{"compound": "rutile germanium dioxide", "system": "manganese on the germanium site, charge -1, spin 2, about D2h symmetry, nucleus: Mn with 6 O at 1.92 to 2.04 Å, part of the defect and with the most spin", "method": "r2SCAN on HSE06 geometries", "N↑ − N↓ in the atom's Voronoi cell [electrons]": 3.666}
{"compound": "zinc-blende indium phosphide", "space_group": "F4̄3m", "system": "gold on the indium site, charge +1, spin 3/2, about Td symmetry, nucleus: In with 4 P at 2.56 to 2.57 Å, 8.33 Å from the atom with the most spin, mean of 12 alike", "method": "DD-PBE0 on HSE06 geometries", "remark": "the ground state is unsure", "N↑ − N↓ in the atom's Voronoi cell [electrons]": 0.003}